According to r2SCAN+rVV10, the reaction Ta-N + NH3 → Ta-NH2 + H-N of one molecule with one Ta-N bond in a-Ta3N5 (1.97 Å reactive Ta–N bond, one picked for a low TS, attacked Ta: 5 N neighbours, leaving-group N: 3 Ta neighbours at 100° and 135° to the bond, before molecule arrival) (remark: a learned potential made the glass) has a QTAIM charge of the attacked Ta center of 2.56 e and a Bader charge on the leaving N atom of -1.49 e.